Computed values

crystal & symmetry & system & theory & remark & result \\
\hline
hexagonal manganese monoselenide & P63/mmc & - & PBEsol & not the ground state & mean density of states in a window of roughly ±0.4 eV centred on EF 0.800 states/eV per atom; spin polarization near the Fermi level -13.78 %; maximum local spin moment 3.544 μ_B \\
trigonal MgCd2ZnSe4 & P3m1 & - & PBEsol & without LO-TO splitting & ω_max(Γ) 295 cm^-1 \\
rhombohedral Pd2AgSn4 & R-3m & Sb dopant on a Sn site (Sb_Sn) (10-fold site), 1 in 16 & PBEsol & - & mean density of states in a window of roughly ±0.4 eV centred on EF 0.381 states/eV per atom \\
orthorhombic Sr2Zn4Ga3Ge & C222 & neutral Zn vacancy (V_Zn) (site 2 of 3), 30-atom cell, from the pure elements & PBEsol & - & formation enthalpy 1.31 eV \\
(010) orthorhombic Pd2B surface & Pnnm & 5.1 Å film & r2SCAN+SOC & doubtful & mean density of states in a window of roughly ±0.2 eV centred on EF 0.457 states/eV per atom \\
monoclinic Cs2NiP2S6 & P21/c & - & PBEsol+DMFT & - & maximum long-time d-shell magnetic moment in the paramagnetic phase 1.828 μ_B; max. d-shell μ_inst 1.886 μ_B \\
(100) tetragonal NbMn4P2 surface & P42/mnm & 6.7 Å film & PBEsol+DMFT & - & maximum long-time d-shell magnetic moment in the paramagnetic phase 3.359 μ_B; max. d-shell μ_inst 3.560 μ_B \\
Ag2In2SSe3 & C2 & - & LDA & doubtful: it includes the strain energy of another functional's geometry & E_f -0.36 eV atom⁻¹ \\